Computed values

crystal  theory  Hf-H distance (new bond in the first product) [Å]  Hf-H Mayer bond order (new bond in the first product)  Hirshfeld charge on the Hf in the first product [e]  Si-I distance (new bond in the second product) [Å]  Si-I Mayer bond order (new bond in the second product)  Hirshfeld charge on the Si in the second product [e]
exchange reaction HfI4(g) + SiH2Cl2(g) → HfHI3(g) + SiHCl2I(g)  ωB97X-D3(BJ)  1.82  0.99  0.46  2.40  1.21  0.30